Within r²SCAN+rVV10 on rev-vdW-DF2 geometries, an ordered monolayer of the phosphonic acid C8H19O3P (R-PO(OH)2 → RPO3H* + ½ H2, R = octyl) on pristine Cu(100) (remark: not checked against measurements; a small difference, which magnifies errors) is found to have a ΔE per added molecule (3.94 → 4.51 molecules/nm², ΔE < 0 favorable) of -3.9 eV. Within optB88-vdW//r²SCAN+rVV10, an inhibitor layer of butanoic acid (bound by nPrCOOH + OH* → C4H7O2* + H2O) on amorphous SiO2 surface bearing 4.1 OH groups per nm² (1.45 nm² cell) (remark: r2SCAN+rVV10 missed its lab check on layers' densities and losses; one patch of a glass that a learned potential made; the slab has a lower form) is found to have an incremental reaction energy per molecule from 0 to 0.7 molecules per nm² of -0.46 eV, an incremental reaction energy per molecule from 0.7 to 1.4 molecules per nm² of -0.16 eV, an incremental reaction energy per molecule from 1.4 to 2.1 molecules per nm² of 0.04 eV, an incremental reaction energy per molecule from 2.1 to 2.8 molecules per nm² of -0.23 eV, an incremental reaction energy per molecule from 2.8 to 3.4 molecules per nm² of 0.03 eV and an incremental reaction energy per molecule from 3.4 to 4.1 molecules per nm² of 0.33 eV. An inhibitor layer of methanethiol (bound by MeSH → CH3S* + ½ H2) on bare W(110) (1.48 nm² cell) was studied in rev-vdW-DF2//r²SCAN+rVV10 (remark: r2SCAN+rVV10 missed its lab check on layers' densities and losses; its electronic state is in doubt), where its incremental reaction energy per molecule from 4.7 to 6.1 molecules per nm² equals -1.88 eV, its incremental reaction energy per molecule from 6.1 to 6.7 molecules per nm² equals -1.06 eV, its incremental reaction energy per molecule from 6.7 to 7.4 molecules per nm² equals -1.27 eV, its incremental reaction energy per molecule from 7.4 to 8.1 molecules per nm² equals -0.61 eV and its incremental reaction energy per molecule from 8.1 to 8.8 molecules per nm² equals 0.08 eV. An ordered monolayer of the thiol C6H6S (R-SH → RS* + ½ H2, R = phenyl) on pristine Pt(111) was studied in r²SCAN+rVV10 on rev-vdW-DF2 geometries (remark: not checked against measurements; a small difference, which magnifies errors), where its ΔE per added molecule (3.75 → 4.28 molecules/nm², ΔE < 0 favorable) equals -0.6 eV and its ΔE per added molecule (4.28 → 5.00 molecules/nm², ΔE < 0 favorable) equals -0.9 eV.